Calculations on cubic Cu7Ge in #225 (+2.25% shear strain between [110] and [001]) with DFT-r2SCAN yield a calculated band gap of 0.0 eV.
Calculations on orthorhombic BaPd2Zn2 in #69 with SOGGA11 yield a volume of 22 Å³/atom.